Computed values

[PBEsol] Ti2ReSi (space group Ama2), (1 1 0) facet: surface energy per unit area = 2.29 J m⁻²
[HSE06] Ag2HgCl4 (space group Cmmm): calculated minimum vertical gap between the valence and conduction bands = 2.21 eV
[TASK] Rb2PdP2 (space group Cmcm): calculated band-gap energy = 1.46 eV
[r2SCAN] ZnSiN2 (space group I-42d), (1 1 0) facet: surface energy per unit area = 2.32 J m⁻²
[r2SCAN] NdBiTeO6 (space group P212121): formation enthalpy = -1.98 eV per atom
[r2SCAN] Sc3Au3SnGe2 (space group P3m1), (0001) facet (remark: may be polar): surface energy per unit area = 1.32 J m⁻²
[HSE06] K3Zn7TlSn6Sb10 (space group R3c): calculated band-gap energy = 0.47 eV
[r2SCAN+rVV10] Nd10Bi5O11 (space group I4/m): formation enthalpy = -2.83 eV per atom